- V2Nb2C3 [R3m], nitrogen-for-carbon substitution (site 1 of 3), 1 of 12 replaced: optB88-vdW (remark: doubtful: it includes the strain energy of another functional's geometry) substitution energy -1.67 eV
- RuSrTeO6 [P312], fluorine-for-oxygen substitution, 1 of 18 replaced: DFT-r2SCAN substitution energy -0.60 eV
- MnCuTlSe2 [I-4m2], bismuth-for-manganese substitution, 1 of 5 replaced: r2SCAN+rVV10 (remark: not the ground state) substitution energy 2.43 eV
- wolframite-type magnesium tungsten oxide [P2/c], manganese-for-tungsten substitution, 1 of 4 replaced: DFT-r2SCAN substitution energy 5.59 eV
- Sr3HfV2O9 [P-3m1], Cr substituting for V, 1 in 4: DFT-PBEsol substitution energy 1.37 eV
- Fe4LuB [P6/mmm], oxygen-for-boron substitution, 1 of 6 replaced: DFT-r2SCAN (remark: doubtful) substitution energy -0.72 eV
- ordered Hf0.8Ti0.2C [I4/m], scandium-for-titanium substitution, 1 of 4 replaced: DFT-PBEsol substitution energy 0.55 eV
- Pt3Co6NbTi2 [Pm], nickel-for-platinum substitution (next to 8 Co, 2 Nb and 2 Ti), 1 of 6 replaced: r2SCAN+rVV10 (remark: doubtful: it includes the strain energy of another functional's geometry) substitution energy -0.62 eV
- chalcopyrite copper aluminum sulfide, molybdenum-for-copper substitution, 1 of 8 replaced: DFT-r2SCAN substitution energy 3.06 eV
- PtRh2ScB [P2/m], silver-for-platinum substitution, 1 of 6 replaced: PET-OMAD-S (machine-learned potential) substitution energy 1.67 eV
- ordered In0.25Ga0.75P0.75As0.25 [R3m], selenium-for-arsenic substitution, 1 of 4 replaced: DFT-r2SCAN (remark: doubtful) substitution energy 0.19 eV
- B-V2O5 [C2/c], Rh substituting for V, 1 in 8: r2SCAN+D3(BJ) substitution energy 6.95 eV
- InNa3P2O8 [C2/m], nitrogen-for-oxygen substitution (site 3 of 3), 1 of 24 replaced: DFT-PBEsol substitution energy 4.98 eV
- wurtz-kesterite ZnLi2GeSe4, sodium-for-lithium substitution (site 1 of 2), 1 of 8 replaced: DFT-r2SCAN substitution energy 0.29 eV
- CuInTe2 [Pmn21], Mg substituting for Cu, 1 in 8: DFT-HSE06 (remark: doubtful) substitution energy -0.56 eV
- Ga6Rh4Y [P-6m2], platinum-for-rhodium substitution (9-fold site), 1 of 12 replaced: DFT-r2SCAN substitution energy -0.33 eV
- cubic diamond (carbon), substitutional chlorine, 1 of 54 replaced: SCAN (remark: doubtful: it includes the strain energy of another functional's geometry) substitution energy 15.41 eV
- BaSn3S4 [Pm], In substituting for Sn (site 3 of 3), 1 in 12: MACE-MPA-0 (machine-learned potential) substitution energy 0.35 eV
- Y3Sc2Al2N7 [C2/m], S substituting for N (next to 3 Al and 3 Y), 1 in 21: DFT-PBEsol (remark: doubtful) substitution energy 0.18 eV
- Zr8C5N3 [R-3m], sulfur-for-carbon substitution (site 2 of 3), 1 of 10 replaced: DFT-r2SCAN substitution energy -0.04 eV
- ZnRuSr2O6 [C2/m], potassium-for-strontium substitution, 1 of 8 replaced: DFT-HSE06 (remark: doubtful: the cells may be in different spin or electronic states, so their differences needn't come from the stated change) substitution energy 4.72 eV
- CuAu-ordered copper indium sulfide, hafnium-for-indium substitution, 1 of 8 replaced: DFT-HSE06 (remark: doubtful: it includes the strain energy of another functional's geometry) substitution energy -0.76 eV
- Al8Cu2IrRu [P422], cobalt-for-copper substitution (next to 8 Al and 2 Ru), 1 of 8 replaced: SevenNet-0 (machine-learned potential) substitution energy -0.75 eV
- sudovikovite (platinum diselenide), lead-for-platinum substitution, 1 of 9 replaced: DFT (LDA) (remark: doubtful: it includes the strain energy of another functional's geometry) substitution energy 1.57 eV